surface reaction Al(CH3)2Cl2_ads → Al(CH3)Cl2_ads + CH3_ads at the Al/Co-terminated (110) surface of CoAl by harmonic transition-state theory on optB88-vdW//rev-vdW-DF2 (remark: the same calculation in rev-vdW-DF2 missed its lab check on barriers; a bond is so stretched that an adsorbate may be little more than its pieces; a pose with a barely broken bond is lower; the barrier may be too low, as DFT didn't follow the whole path; no saddle, as the path falls straight to the products) → log10(kf/s⁻¹) at 200 °C 8.2, log10(kf/s⁻¹) at 300 °C 8.7, log10(kf/s⁻¹) at 400 °C 9.1
reaction Ti(N(CH3)2)2(CH3)Cl* + H* → Ti(N(CH3)2)2Cl* + CH4* on Al-terminated Al3Ti(110) by harmonic transition-state theory on RPBE//rev-vdW-DF2 → base-10 logarithm of the per-site forward rate constant in s⁻¹ at 200 °C and unit coverages 7.3, base-10 logarithm of the per-site forward rate constant in s⁻¹ at 300 °C and unit coverages 8.4, base-10 logarithm of the per-site forward rate constant in s⁻¹ at 400 °C and unit coverages 9.2, log10(k_rev/s⁻¹) at 300 °C, per site at unit coverages -6.3
elementary step CH2CH2OH* + * → CH2CHOH* + H* on Mo(110) by harmonic transition-state theory on r2SCAN+rVV10//rev-vdW-DF2 (remark: the same calculation in rev-vdW-DF2 missed its lab check on barriers) → log10(kf/s⁻¹) at 200 °C 10.9, log10(kf/s⁻¹) at 300 °C 11.2, log10(kf/s⁻¹) at 400 °C 11.5, log10(k_rev/s⁻¹) at 300 °C, per site at unit coverages 5.4
the reaction WOF2* → WF2* + O* on W(110) by harmonic transition-state theory on r2SCAN+rVV10//rev-vdW-DF2 (remark: the same calculation in rev-vdW-DF2 missed its lab check on barriers; the barrier may be too low, as DFT didn't follow the whole path) → log10(kf/s⁻¹) at 200 °C 9.8, log10(kf/s⁻¹) at 300 °C 10.3, log10(kf/s⁻¹) at 400 °C 10.6, log10(k_rev/s⁻¹) at 300 °C, per site at unit coverages 3.8, log10 of the probability of reaction per surface impingement from the gas at 300 °C 0.0
the reaction Ti(C2H5)Br3* → TiBr3* + C2H5* on Al-terminated γ-TiAl(110) by harmonic transition-state theory on optB88-vdW//rev-vdW-DF2 (remark: the same calculation in rev-vdW-DF2 missed its lab check on barriers) → log10(kf/s⁻¹) at 200 °C 6.6, log10(kf/s⁻¹) at 300 °C 7.8, log10(kf/s⁻¹) at 400 °C 8.7, log10(k_rev/s⁻¹) at 300 °C, per site at unit coverages 8.5
MoO2(NH)(ad) → MoO2N(ad) + H(ad) on β-Mo2N(001) (Mo/N-terminated) by harmonic transition-state theory on rev-vdW-DF2 (remark: this method missed its lab check on barriers) → log10(kf/s⁻¹) at 200 °C 1.4, log10(kf/s⁻¹) at 300 °C 3.4, log10(kf/s⁻¹) at 400 °C 4.9, log10(k_rev/s⁻¹) at 300 °C, per site at unit coverages 2.1
CCHC(C)CHO* + O* → CCHC(C)CO* + OH* step on the (10-11) surface of Ru by harmonic transition-state theory on rev-vdW-DF2 (remark: this method missed its lab check on barriers) → base-10 logarithm of the per-site forward rate constant in s⁻¹ at 200 °C and unit coverages -2.7, base-10 logarithm of the per-site forward rate constant in s⁻¹ at 300 °C and unit coverages 0.0, base-10 logarithm of the per-site forward rate constant in s⁻¹ at 400 °C and unit coverages 1.9, log10(k_rev/s⁻¹) at 300 °C, per site at unit coverages 4.6
IrF2* + H* → IrF* + HF* step on the (111) surface of Ir by harmonic transition-state theory on optB88-vdW//rev-vdW-DF2 (remark: the same calculation in rev-vdW-DF2 missed its lab check on barriers) → base-10 logarithm of the per-site forward rate constant in s⁻¹ at 200 °C and unit coverages 9.3, base-10 logarithm of the per-site forward rate constant in s⁻¹ at 300 °C and unit coverages 9.8, base-10 logarithm of the per-site forward rate constant in s⁻¹ at 400 °C and unit coverages 10.1, log10(k_rev/s⁻¹) at 300 °C, per site at unit coverages 6.9
Cl atom transfer from adsorbed SiBr3Cl to the Si-terminated (112) surface of tetragonal MoSi2, leaving SiBr3* by harmonic transition-state theory on rev-vdW-DF2 (remark: this method missed its lab check on barriers) → log10(kf/s⁻¹) at 200 °C 7.3, log10(kf/s⁻¹) at 300 °C 8.4, log10(kf/s⁻¹) at 400 °C 9.2, log10(k_rev/s⁻¹) at 300 °C, per site at unit coverages -5.2, log10 of the probability of reaction per surface impingement from the gas at 300 °C -4.3
the reaction CHOH* → HCO* + H* on Al/Ir-terminated IrAl(110) by harmonic transition-state theory on optB88-vdW//rev-vdW-DF2 (remark: the same calculation in rev-vdW-DF2 missed its lab check on barriers) → log10(kf/s⁻¹) at 200 °C 10.7, log10(kf/s⁻¹) at 300 °C 11.1, log10(kf/s⁻¹) at 400 °C 11.5, log10(k_rev/s⁻¹) at 300 °C, per site at unit coverages 4.0
reaction Ti(CH3CH(CH3)O)(CH3C(CH3)O)* → Ti(CH3CH(CH3)O)* + CH3C(CH3)O* on Si/Ti-terminated C54-TiSi2(131) (axes a < b < c) by harmonic transition-state theory on optB88-vdW//rev-vdW-DF2 (remark: the same calculation in rev-vdW-DF2 missed its lab check on barriers; the saddle has no imaginary mode on a rigid slab; the barrier may be too low, as DFT didn't follow the whole path) → log10(kf/s⁻¹) at 200 °C -5.9, log10(kf/s⁻¹) at 300 °C -2.4, log10(kf/s⁻¹) at 400 °C 0.0, log10(k_rev/s⁻¹) at 300 °C, per site at unit coverages 7.0
CO2* → CO* + O* on Al/Sc-terminated Al3Sc(111) by harmonic transition-state theory on rev-vdW-DF2 (remark: this method missed its lab check on barriers) → log10(kf/s⁻¹) at 200 °C 10.6, log10(kf/s⁻¹) at 300 °C 11.2, log10(kf/s⁻¹) at 400 °C 11.7, log10(k_rev/s⁻¹) at 300 °C, per site at unit coverages -2.5, log10 of the probability of reaction per surface impingement from the gas at 300 °C 0.0
elementary step CH3O* + * → CH3* + O* on Rh(111) by harmonic transition-state theory on optB88-vdW//rev-vdW-DF2 (remark: the same calculation in rev-vdW-DF2 missed its lab check on barriers) → log10(kf/s⁻¹) at 200 °C -0.6, log10(kf/s⁻¹) at 300 °C 1.8, log10(kf/s⁻¹) at 400 °C 3.5, log10(k_rev/s⁻¹) at 300 °C, per site at unit coverages -0.6
dissociation of adsorbed Cp into cyclo[CCHCHCHCH]* and H* on the Ni/Si-terminated NiSi(111) surface by harmonic transition-state theory on r2SCAN+rVV10//rev-vdW-DF2 (remark: the same calculation in rev-vdW-DF2 missed its lab check on barriers) → log10(kf/s⁻¹) at 200 °C -3.0, log10(kf/s⁻¹) at 300 °C -0.1, log10(kf/s⁻¹) at 400 °C 1.9, log10(k_rev/s⁻¹) at 300 °C, per site at unit coverages 0.9
decomposition of surface-bound cyclo[CH(SiI)CHCHCHCH] to surface cyclopentadienyl and surface SiI on TaSi2(10-12) terminated by Si by harmonic transition-state theory on rev-vdW-DF2 (remark: this method missed its lab check on barriers; only an estimate, as no saddle converged) → log10(kf/s⁻¹) at 200 °C 7.1, log10(kf/s⁻¹) at 300 °C 8.4, log10(kf/s⁻¹) at 400 °C 9.2, log10(k_rev/s⁻¹) at 300 °C, per site at unit coverages 6.7
surface reaction H2O* + I* → HI* + OH* on the Al-terminated Al3Ta(110) surface by harmonic transition-state theory on optB88-vdW//rev-vdW-DF2 (remark: the same calculation in rev-vdW-DF2 missed its lab check on barriers; a lower minimum lies just before the saddle) → base-10 logarithm of the per-site forward rate constant in s⁻¹ at 200 °C and unit coverages 7.3, base-10 logarithm of the per-site forward rate constant in s⁻¹ at 300 °C and unit coverages 8.0, base-10 logarithm of the per-site forward rate constant in s⁻¹ at 400 °C and unit coverages 8.5
the reaction CH2N* → CH2* + N* on Si-terminated IrSi(011) (axes b < a < c) by harmonic transition-state theory on r2SCAN+rVV10//rev-vdW-DF2 (remark: the same calculation in rev-vdW-DF2 missed its lab check on barriers) → log10(kf/s⁻¹) at 200 °C -8.3, log10(kf/s⁻¹) at 300 °C -4.8, log10(kf/s⁻¹) at 400 °C -2.4, log10(k_rev/s⁻¹) at 300 °C, per site at unit coverages 2.4
detachment of acac from SiH2 in SiH2OC(CH3)(CHC(CH3)(O))* on Cu(111), with both fragments remaining adsorbed, acac: acetylacetonate by harmonic transition-state theory on optB88-vdW//rev-vdW-DF2 (remark: the same calculation in rev-vdW-DF2 missed its lab check on barriers) → log10(kf/s⁻¹) at 200 °C 3.3, log10(kf/s⁻¹) at 300 °C 4.9, log10(kf/s⁻¹) at 400 °C 6.0, log10(k_rev/s⁻¹) at 300 °C, per site at unit coverages 11.0
surface decomposition of CH2* to CH* + H* on the Al termination of θ-CuAl2(001) by harmonic transition-state theory on rev-vdW-DF2 (remark: this method missed its lab check on barriers; the surface itself rearranges) → log10(kf/s⁻¹) at 200 °C 0.3, log10(kf/s⁻¹) at 300 °C 2.6, log10(kf/s⁻¹) at 400 °C 4.2, log10(k_rev/s⁻¹) at 300 °C, per site at unit coverages 5.0
the reaction CH3C(CH2)CH3* → CH3C(CH2)CH2* + H* on Al/Rh-terminated RhAl(110) by harmonic transition-state theory on r2SCAN+rVV10//rev-vdW-DF2 (remark: the same calculation in rev-vdW-DF2 missed its lab check on barriers) → log10(kf/s⁻¹) at 200 °C 6.9, log10(kf/s⁻¹) at 300 °C 8.0, log10(kf/s⁻¹) at 400 °C 8.8, log10(k_rev/s⁻¹) at 300 °C, per site at unit coverages 5.7, log10 of the probability of reaction per surface impingement from the gas at 300 °C -0.4
reaction Ni(tmeda)* → Ni(CH3N(CH3)CH2CHN(CH3)CH3)* + H* on Si-terminated NiSi2(111), tmeda: tetramethylethylenediamine by harmonic transition-state theory on r2SCAN+rVV10//rev-vdW-DF2 (remark: the same calculation in rev-vdW-DF2 missed its lab check on barriers) → log10(kf/s⁻¹) at 200 °C 1.2, log10(kf/s⁻¹) at 300 °C 3.5, log10(kf/s⁻¹) at 400 °C 5.2, log10(k_rev/s⁻¹) at 300 °C, per site at unit coverages 3.6